DFT results

TDMAZ on clean Pd(111) (non-dissociative adsorption, θ = 0.95 nm⁻²) was studied in vdW-DF2, where its shortest Zr(adsorbate)-Pd(surface) bond length equals 2.91 Å.